Simulation summary

FeIr2Mg3 [P4/mmm] by DFT (PBEsol) (remark: not the ground state) → volume 14.8 Å³ per atom
Ca2SiGeO6 [Fm-3m, No. 225] by rigid-ion Morse (force field) → volume 10.1 Å³ per atom
Ca2Cu4Te3Se [Cm] by DFT (PBEsol) → volume 21.9 Å³ per atom
Y4AuZn intermetallic [P4/mmm, No. 123] by SevenNet-0 (machine-learned potential) → volume 26.6 Å³ per atom
TlAl3P4 [P3m1] by PET-OMat-S (machine-learned potential) → volume 22.5 Å³ per atom
In2Al2P3As [R3m] by hybrid DFT (HSE06) → volume 23.6 Å³ per atom
InNbCu4 intermetallic [F-43m, No. 216] by DFT (r2SCAN) → volume 14.1 Å³ per atom
LuMn2Si2 (lutetium manganese silicide) [I4/mmm, No. 139] by DFT (PBEsol) → volume 14.6 Å³ per atom